Al(C2H5)Br(ads) → Al(C2H5)(ads) + Br(ads) on Al-terminated Al3Ti(110)
functional: rev-vdW-DF2
Al-Br bond length in the transition state (breaking bond): 3.25 Å
imaginary frequency of the transition state (magnitude, rigid slab): 37 cm-1
net atomic Bader charges summed over the adsorbate in the transition state: -0.74 e
ZPE correction to E_a,fwd: 0.00 eV